{"formula": "Al3P2As", "sg": "P63mc", "xc": "DFT (r2SCAN)", "orientationally averaged effective hole mass (harmonic average) [m0]": 0.382}
{"formula": "KAgSiF6", "sg": "P312", "xc": "DFT (r2SCAN)", "remark": "doubtful", "orientationally averaged effective hole mass (harmonic average) [m0]": 8.585}
{"formula": "rhombohedral Pb2SSb2Te4", "sg": "R3m, no. 160", "xc": "DFT (LDA)", "orientationally averaged effective hole mass (harmonic average) [m0]": 0.260, "arithmetic mean of the Voigt and Reuss shear moduli [GPa]": 10.25, "polycrystalline Young's modulus (Hill) [GPa]": 28.31, "C11 [GPa]": 69.66, "C12 [GPa]": 30.66}
{"formula": "monoclinic In2S5Si2Te", "sg": "Cm, no. 8", "xc": "r²SCAN+D3(BJ)", "orientationally averaged effective hole mass (harmonic average) [m0]": 0.860, "ω_max(Γ) of the simulation cell [cm-1]": 572.9, "mixing energy relative to InSiTe3 and InSiS3 in the P-31m structure [meV/atom]": 15.93}
{"formula": "triclinic AlInNa2S3Se", "sg": "P1, no. 1", "xc": "DFT-PBEsol", "orientationally averaged effective hole mass (harmonic average) [m0]": 0.689, "arithmetic mean of the Voigt and Reuss shear moduli [GPa]": 9.99, "polycrystalline Young's modulus (Hill) [GPa]": 26.98, "ω_max(Γ) of the simulation cell [cm-1]": 442.3, "mixing energy relative to Na2InAlSe4 and Na2InAlS4 in the I-4 structure [meV/atom]": 0.792, "ν_VRH": 0.350}
{"formula": "trigonal AsCl4P3Te4", "sg": "P3m1, no. 156", "xc": "PBEsol+D3", "remark": "doubtful: it relaxed to a cell whose proportions differ from the given one's by over 8%", "orientationally averaged effective hole mass (harmonic average) [m0]": 0.878, "ω_max(Γ) of the simulation cell [cm-1]": 340.5, "mixing energy relative to TeAsCl and TePCl in the P3m1 structure [meV/atom]": 2.092}
{"formula": "hexagonal GaIn2O6Sc", "sg": "P-6m2, no. 187", "xc": "vdW-DF3-opt1", "remark": "doubtful", "orientationally averaged effective hole mass (harmonic average) [m0]": 1.737}
{"formula": "orthorhombic Al5Sb3Se3", "sg": "Pmm2, no. 25", "xc": "DFT (r2SCAN)", "orientationally averaged effective hole mass (harmonic average) [m0]": 0.287}
{"formula": "rhombohedral Ag3S3SeTa", "sg": "R3m, no. 160", "xc": "DFT-PBEsol", "orientationally averaged effective hole mass (harmonic average) [m0]": 0.687, "arithmetic mean of the Voigt and Reuss shear moduli [GPa]": 13.56, "polycrystalline Young's modulus (Hill) [GPa]": 35.06, "C11 [GPa]": 46.76, "C12 [GPa]": 17.79}
{"formula": "MgCd4Se2Te3", "sg": "R3m", "xc": "AM05", "orientationally averaged effective hole mass (harmonic average) [m0]": 0.215}
{"formula": "AlGa3Sb3P", "sg": "R3m", "xc": "TASK", "orientationally averaged effective hole mass (harmonic average) [m0]": 0.152}
{"formula": "MgCdZn3O5", "sg": "Imm2", "xc": "DFT (r2SCAN)", "orientationally averaged effective hole mass (harmonic average) [m0]": 0.712}